Sr2AlO4 (I4/mmm) was studied in r2SCAN, where its σ_abs/V for a small spherical nanoparticle in water at λ = 400–700 nm equals 13 μm²/μm³ and its σ_abs/V for a small spherical nanoparticle in water at λ = 700–1350 nm equals 13 μm²/μm³.

Within r2SCAN, ScRh5Ga4 (P4/mmm) is found to have an electronic DOS at the Fermi energy of 0.36 per eV per atom.

Within r²SCAN+U, CeYCl3 (C2/m) is found to have a nearest-neighbour Y–Cl distance of 2.76 Å and a nearest-neighbour Ce–Cl distance of 2.82 Å.

Li2MgRuO4 (P2/m) was studied in r2SCAN, where its principal EFG component Vzz at the Mg site equals 0.44 ×10²¹ V/m², its (Vxx − Vyy)/Vzz at the Mg site equals 0.12, its magnitude of e²qQ/h at the Mg site equals 2.10 MHz, its highest Mg NQR frequency equals 0.627 MHz, its principal EFG component Vzz at the Ru site equals 10.1 ×10²¹ V/m² and its (Vxx − Vyy)/Vzz at the Ru site equals 0.13.

K3In2As3 (Cmce) was studied in r²SCAN+rVV10, where its conduction-band effective mass equals 0.17 mₑ.

Within r2SCAN, MgRu6Si5 (Immm) is found to have an electronic DOS at the Fermi energy of 0.21 per eV per atom.

Within r2SCAN, Zr6Co2Ni (Immm) is found to have an E_f of -0.1 eV/atom.

C12H18Mn3N4O18 (P-1) was studied in r²SCAN+U+rVV10, where its bulk modulus B equals 36 GPa.